Calculated properties

Within r2SCAN+rVV10, orthorhombic Cs$_{2}$SnCl$_{4}$ in Fmm2, #42 is found to have a bulk modulus of 18 GPa.
Cs6ZnTl6Ge6 in R-3 was studied in DFT (PBEsol), where its bulk modulus equals 8 GPa.